Task: estimate the r²SCAN result for InGa2BP4 (space group #6) (constrained to the InGa2BAs4 lattice) (remark: without LO-TO splitting).
Answer: highest zone-center phonon 546 cm-1

Q: What does SevenNet-0 (machine-learned potential) give for Li3SeO4F (space group #215) (remark: without LO-TO splitting)?
A: The highest zone-center phonon is 828 cm-1.

Task: estimate the GGA-PBEsol result for YScAl2N4 (space group #12) ((010) biaxial strain, ε∥ = +2.4%, ε⊥ = 0) (remark: without LO-TO splitting).
Answer: highest zone-center phonon 636 cm-1

Q: What does SG4 give for Hf3RuCN3 (space group Pm-3m) (remark: without LO-TO splitting)?
A: The highest zone-center phonon is 621 cm-1.